Simulation summary

freestanding (001)-oriented HfO₂ thin film 6 cation layers thick, cut from the ferroelectric orthorhombic Pca2_1 phase, polar axis c, 1×2 cell, with 2 × (OH⁻ added on the positive face and H⁺ added on the negative face), doped with 1 Ta for Hf and 1 N for O per 52 Å² cell, dopants in the outermost cation layer at the polarization's negative face
functional: r2SCAN+rVV10
remark: not checked against measurements; includes a lasting rearrangement of the host
solution energy (taking up monoclinic TaON and giving off monoclinic HfO2): -0.601 eV per Ta